Calculated properties

According to r2SCAN, interstitial O near the interface of amorphous HfO2 on amorphous InGaZn4O7 (0.5 Å into the amorphous InGaZn4O7 from interface 1, bonded to 2 O at charge +2, bonded to 2 Hf + 1 Zn at charge -2) (remark: one site in one model; the glass itself may hold the carrier; includes a wider rearrangement of the stack; the defect moves or rebonds away from this site; the same calculation in HSE06 missed its lab check) has an E_t − E_v (0/-2), a-InGaZn4O7 of 0.97 eV.